First-principles data

DFT-r2SCAN predicts that ordered Mg1.5Zn0.5VO4 (space group R-3m) has a maximum site-projected spin moment of 1.035 μ_B.

Experimentally, unstrained In2O3 (Ia-3) has a band gap of 2.6 eV. DFT-r2SCAN predicts that bixbyite In2O3 (space group Ia-3) (-1.5% biaxial strain in the (111) plane) has a theoretical band gap of 1.70 eV.

DFT-r2SCAN gives Sc4BiTeSeS (space group P2/m) a volume of 22.4 A^3/atom.

DFT-HSE06 gives ordered PbSn0.5Si1.5C3 (space group P1) a volume of 13.8 A^3/atom.